Computed values

[r2SCAN meta-GGA] amorphous Ga2O3 (a-Ga2O3), O atom (bonded to 2 Ga; 3.31 Å from the defect) at an O vacancy holding one H (charge -1; as H on metal; the missing O was bonded to 3 Ga; nearest metals Ga at 1.4 Å, Ga at 1.7 Å, Ga at 2.1 Å, Ga at 3.1 Å and Ga at 3.5 Å) (remark: such values missed their lab check; a learned potential made the glass; metals trap two of the electrons): quadrupole coupling C_Q of ¹⁷O = -4.79 MHz, field-gradient asymmetry η = 0.84
[LAK on r2SCAN geometries] non-crystalline In-Zn oxide of metal composition In:Zn = 5:1, O atom (bonded to 2 In and 1 Zn; to 3 In without the defect; 1.56 Å from the defect) at interstitial H (charge -1; as a hydroxyl; nearest metals In at 2.6 Å, In at 2.7 Å, In at 2.7 Å, In at 3.0 Å and In at 3.1 Å) (remark: such values missed their lab check; a learned potential made the glass; it may ionize in a larger cell; metals trap two of the electrons, and in HSE06 such forms are almost never as stable as charge +1; includes a lasting rearrangement of the glass): quadrupole coupling C_Q of ¹⁷O = 1.68 MHz
[LAK on r2SCAN geometries] amorphous In-Ga-Zn oxide (In:Ga:Zn = 1:2:1), O atom (bonded to 3 Ga at 1.86 to 1.92 Å), defect-free, quenched sample 6 (remark: such values missed their lab check; a learned potential made the glass): quadrupole coupling C_Q of ¹⁷O = 5.84 MHz
[LAK on r2SCAN geometries] amorphous indium gallium zinc oxide with an atomic ratio of In:Ga:Zn = 1:4:1, O atom (bonded to 1 In and 2 Zn at 1.91 to 1.99 Å), quenched, defect-free, sample ID 3 (remark: such values missed their lab check; a learned potential made the glass): quadrupole coupling C_Q of ¹⁷O = 5.31 MHz
[r2SCAN meta-GGA] non-crystalline In-Zn oxide of metal composition In:Zn = 2:1, O atom (bonded to 3 In and 2 Zn; 3.61 Å from the defect) at interstitial H (charge -1; as H on metal; nearest metals In at 1.8 Å, Zn at 2.2 Å, Zn at 2.5 Å, In at 2.7 Å and In at 3.0 Å) (remark: such values missed their lab check; a learned potential made the glass; usually not the lowest form at this charge; includes a lasting rearrangement of the glass): quadrupole coupling C_Q of ¹⁷O = 3.62 MHz, field-gradient asymmetry η = 0.54
[HSE06 on r2SCAN geometries] non-crystalline In-Ga oxide of metal composition In:Ga = 2:1, O atom (bonded to 3 In and 1 Ga; 2.67 Å from the defect) at an O vacancy holding one H (charge +1; as H on metal; the missing O was bonded to 4 In; nearest metals In at 2.2 Å, In at 2.2 Å, In at 2.4 Å, In at 2.6 Å and In at 3.6 Å) (remark: such values missed their lab check; a learned potential made the glass): quadrupole coupling C_Q of ¹⁷O = 3.04 MHz
[LAK on r2SCAN geometries] non-crystalline In-Zn oxide of metal composition In:Zn = 1:1, O atom (bonded to 2 In and 2 Zn at 2.00 to 2.20 Å), quenched, defect-free, sample ID 6 (remark: such values missed their lab check; a learned potential made the glass): quadrupole coupling C_Q of ¹⁷O = 3.23 MHz
[LAK on r2SCAN geometries] non-crystalline In-Ga oxide of metal composition In:Ga = 3:1, O atom (bonded to 3 In at 2.05 to 2.18 Å), quenched, defect-free, sample ID 8 (remark: such values missed their lab check; a learned potential made the glass): quadrupole coupling C_Q of ¹⁷O = 4.93 MHz
[r2SCAN meta-GGA] amorphous indium gallium zinc oxide with an atomic ratio of In:Ga:Zn = 3:1:2, O atom (bonded to 1 In and 2 Ga; 2.56 Å from the defect) at an O vacancy (charge +2; the missing O was bonded to 4 In; nearest metals In at 2.3 Å, In at 2.4 Å, In at 2.5 Å, In at 2.6 Å and Ga at 3.5 Å) (remark: such values missed their lab check; a learned potential made the glass): quadrupole coupling C_Q of ¹⁷O = 5.92 MHz, field-gradient asymmetry η = 0.16
[HSE06 on r2SCAN geometries] amorphous indium gallium zinc oxide with an atomic ratio of In:Ga:Zn = 2:1:2, O atom (bonded to 1 Ga and 3 Zn; 3.24 Å from the defect) at an O vacancy holding one H (charge -1; as H on metal; the missing O was bonded to 1 In, 1 Ga and 1 Zn; nearest metals Ga at 1.5 Å, Zn at 1.9 Å, In at 2.0 Å, Zn at 3.4 Å and Zn at 3.7 Å) (remark: such values missed their lab check; a learned potential made the glass; it may ionize in a larger cell; metals trap two of the electrons, and in HSE06 such forms are almost never as stable as charge +1): quadrupole coupling C_Q of ¹⁷O = 3.39 MHz
[LAK on r2SCAN geometries] amorphous In2O3 (a-In2O3), O atom (bonded to 3 In; 3.24 Å from the defect) at an O vacancy (charge +2; the missing O was bonded to 4 In; nearest metals In at 2.5 Å, In at 2.5 Å, In at 2.5 Å, In at 2.7 Å and In at 3.5 Å) (remark: such values missed their lab check; a learned potential made the glass): quadrupole coupling C_Q of ¹⁷O = 4.75 MHz
[r2SCAN meta-GGA] non-crystalline Ga-Zn oxide of metal composition Ga:Zn = 2:1, O atom (bonded to 1 Ga and 2 Zn; 2.94 Å from the defect) at an O vacancy (charge +2; the missing O was bonded to 2 Ga and 1 Zn; nearest metals Ga at 1.9 Å, Ga at 2.2 Å, Zn at 2.5 Å, Ga at 3.4 Å and Ga at 3.5 Å) (remark: such values missed their lab check; a learned potential made the glass): quadrupole coupling C_Q of ¹⁷O = 5.25 MHz, field-gradient asymmetry η = 0.88
[HSE06 on r2SCAN geometries] amorphous In-Ga-Zn oxide (In:Ga:Zn = 3:2:1), O atom (bonded to 2 In and 2 Ga; 2.61 Å from the defect) at an O vacancy (charge 0; the missing O was bonded to 2 In, 1 Ga and 1 Zn; nearest metals In at 1.7 Å, Ga at 1.8 Å, Zn at 2.2 Å, In at 2.4 Å and In at 3.4 Å) (remark: such values missed their lab check; a learned potential made the glass): quadrupole coupling C_Q of ¹⁷O = -2.09 MHz
[r2SCAN meta-GGA] non-crystalline Ga-Zn oxide of metal composition Ga:Zn = 5:1, O atom (bonded to 3 Ga; 2.73 Å from the defect) at an O vacancy with one H 3.9 Å away (charge -1; as H on metal; the missing O was bonded to 2 Ga and 2 Zn; the metals nearest to the vacant site are Ga at 1.4 Å, Ga at 1.7 Å, Ga at 2.1 Å, Ga at 3.0 Å and Ga at 3.6 Å) (remark: such values missed their lab check; a learned potential made the glass; metals trap two of the electrons): quadrupole coupling C_Q of ¹⁷O = 6.01 MHz, field-gradient asymmetry η = 0.47
[LAK on r2SCAN geometries] amorphous In-Ga oxide (In:Ga = 1:5), O atom (neighbours Ga at 1.86 Å (which has 4 O), Ga at 1.92 Å (3 O), Ga at 1.98 Å (5 O); 2.4 Å from the defect) at an O vacancy (charge 0; the missing O was bonded to 1 In and 2 Ga; nearest metals In at 1.4 Å, Ga at 1.5 Å, Ga at 2.5 Å, In at 3.4 Å and Ga at 3.6 Å) (remark: such values missed their lab check; a learned potential made the glass): quadrupole coupling C_Q of ¹⁷O = 5.61 MHz, field-gradient asymmetry η = 0.42
[HSE06 on r2SCAN geometries] amorphous indium gallium zinc oxide with an atomic ratio of In:Ga:Zn = 2:3:1, O atom (bonded to 2 In and 1 Ga; 3.62 Å from the defect) at interstitial H (charge +1; as a hydroxyl; nearest metals Ga at 2.3 Å, Ga at 2.6 Å, In at 2.6 Å, In at 3.0 Å and Ga at 3.0 Å) (remark: such values missed their lab check; a learned potential made the glass): quadrupole coupling C_Q of ¹⁷O = 5.18 MHz